Crystal; Space group; System; Functional; Remark; Result
bixbyite diindium trioxide; Ia-3; point defect Co_In, 6-fold O-coordinated In site, mean distance 2.18 Å, total magnetic moment 4 μB for q = 0 and 3 μB for q = -1; HISS; such values missed their lab check; "E_rel (q = 0, from the q = -1 geometry) 1.01 eV; Huang–Rhys factor in charge state 0, starting from the geometry of charge state -1 18; effective mode energy in charge state 0, one-dimensional 0/-1 configuration coordinate 51 meV; E_rel (q = -1, from the q = 0 geometry) 1.02 eV; Huang–Rhys factor in charge state -1, starting from the geometry of charge state 0 20; effective mode energy in charge state -1, one-dimensional 0/-1 configuration coordinate 47 meV"
baddeleyite-type hafnium(IV) oxide; -; Ta_Hf-H_i, net magnetization 1 μB (q = +1), 0 μB (q = 0), metastable geometry for q = +1; r2SCAN; "one charge is never the lowest (negative U); such values missed their lab check"; E_rel (q = +1, from the q = 0 geometry) 1.82 eV
InGaZnO4; P2/m; Al on Ga's site next to Li on Zn's site, with its cations ordered, net spin 1 μB at charge 0 and 0 μB at charge -1; HSE06; "the pair isn't bound at some charges; from an extrapolated curve; such values missed their lab check"; "E_rel (q = 0, from the q = -1 geometry) 0.94 eV; Huang–Rhys factor in charge state 0, starting from the geometry of charge state -1 25"
β-gallium sesquioxide; C2/m; Ti_Ga-V_O, Ga site with 6 O neighbours at a mean 2.00 Å and O site with 3 Ga neighbours at a mean 1.87 Å, magnetic moment 0 μ_B at q = +1 and 1 μ_B at q = 0; HSE06; "the pair isn't bound at some charges; such values missed their lab check"; "E_rel (q = +1, from the q = 0 geometry) 1.08 eV; Huang–Rhys factor in charge state +1, starting from the geometry of charge state 0 24; effective mode energy in charge state +1, one-dimensional +1/0 configuration coordinate 39 meV; E_rel (q = 0, from the q = +1 geometry) 1.15 eV; Huang–Rhys factor in charge state 0, starting from the geometry of charge state +1 26; effective mode energy in charge state 0, one-dimensional +1/0 configuration coordinate 39 meV"
disilicon dinitride oxide (Si2N2O); Cmc21; point defect Bi_Si, total spin moment of 1 μB in the 0 charge state and 0 μB in the -1 charge state; DD-r2SCAN; such values missed their lab check; "E_rel (q = 0, from the q = -1 geometry) 1.14 eV; Huang–Rhys factor in charge state 0, starting from the geometry of charge state -1 54; effective mode energy in charge state 0, one-dimensional 0/-1 configuration coordinate 17 meV; E_rel (q = -1, from the q = 0 geometry) 1.21 eV; Huang–Rhys factor in charge state -1, starting from the geometry of charge state 0 43; effective mode energy in charge state -1, one-dimensional 0/-1 configuration coordinate 23 meV"
monoclinic zirconium(IV) oxide; -; point defect As_O, O site, CN = 3 (Zr), d_avg = 2.09 Å, M = 1 μB (q = +6), 0 μB (q = +5), metastable at q = +6; HSE06; "it has rearranged away from the named sites; one charge is never the lowest (negative U); an unsure charge correction; from an extrapolated curve; such values missed their lab check"; "E_rel (q = +6, from the q = +5 geometry) 1.08 eV; Huang–Rhys factor in charge state +6, starting from the geometry of charge state +5 25"
cubic diamond (carbon); -; Mg_C-H_i, total spin moment of 1 μB in the 0 charge state and 0 μB in the -1 charge state; HSE06; such values missed their lab check; "E_rel (q = 0, from the q = -1 geometry) 0.12 eV; Huang–Rhys factor in charge state 0, starting from the geometry of charge state -1 1.4; effective mode energy in charge state 0, one-dimensional 0/-1 configuration coordinate 87 meV; E_rel (q = -1, from the q = 0 geometry) 0.16 eV; Huang–Rhys factor in charge state -1, starting from the geometry of charge state 0 1.6; effective mode energy in charge state -1, one-dimensional 0/-1 configuration coordinate 98 meV"
hexagonal lanthanum sesquioxide; -; point defect Co_La, net magnetization 3 μB (q = -1), 2 μB (q = -2), metastable geometry for q = -2; HSE06; "it has rearranged away from the named sites; such values missed their lab check"; E_rel (q = -1, from the q = -2 geometry) 1.65 eV
alpha-Al2O3; R-3c; Ga on Al's site next to interstitial H, net spin 0 μB at charge -1 and 1 μB at charge -2; HISS; such values missed their lab check; "E_rel (q = -1, from the q = -2 geometry) 1.83 eV; Huang–Rhys factor in charge state -1, starting from the geometry of charge state -2 32; effective mode energy in charge state -1, one-dimensional -1/-2 configuration coordinate 51 meV; effective mode energy in charge state -2, one-dimensional -1/-2 configuration coordinate 49 meV; emission bandwidth at 0 K for hole capture by a center of charge -2 0.75 eV"
wurtzite AlN; P63mc; Pd on Al's site, net spin 2 μB at charge +1 and 3 μB at charge 0; HISS; such values missed their lab check; "E_rel (q = +1, from the q = 0 geometry) 0.67 eV; Huang–Rhys factor in charge state +1, starting from the geometry of charge state 0 15; effective mode energy in charge state +1, one-dimensional +1/0 configuration coordinate 37 meV; E_rel (q = 0, from the q = +1 geometry) 0.75 eV; Huang–Rhys factor in charge state 0, starting from the geometry of charge state +1 16; effective mode energy in charge state 0, one-dimensional +1/0 configuration coordinate 39 meV"
gallium mononitride (GaN); -; P_N-Ga_i, net magnetization 0 μB (q = +3), 1 μB (q = +2), metastable geometry for q = +2; r2SCAN; "one charge is never the lowest (negative U); from an extrapolated curve; such values missed their lab check"; "E_rel (q = +2, from the q = +3 geometry) 0.54 eV; Huang–Rhys factor in charge state +2, starting from the geometry of charge state +3 14"
cuprite (red copper oxide); -; point defect H_i, net magnetization 1 μB (q = 0), 0 μB (q = -1), metastable geometry for q = 0; DD-r2SCAN; such values missed their lab check; E_rel (q = -1, from the q = 0 geometry) 0.25 eV